Within r²SCAN+rVV10, Pd3PtLa4 (Pmm2) is found to have a density of states within about 0.4 eV of the Fermi energy of 0.725 states/eV per atom. SnFeRuZr(110) (F-43m) (11.1-Å-thick slab) was studied in GGA-PBEsol, where its net spin moment equals 0.15 Bohr magnetons per atom.